Crystal & Functional & Remark & Thermodynamic threshold energy at 0 K [eV] \\
\hline
gas-phase dissociative ionization e⁻ + SiMe(OEt)3 → Si(OEt)3⁺ + CH3 + 2 e⁻ & PBE0-D3(BJ)//ωB97X-D3(BJ) & not checked against measurements & 9.87 \\
gas-phase dissociative electron attachment e⁻ + NiCpF → NiCp⁻ + F & ωB97M-V//ωB97X-D3(BJ) & not checked against measurements; a ground state's spin is unsure & 4.51 \\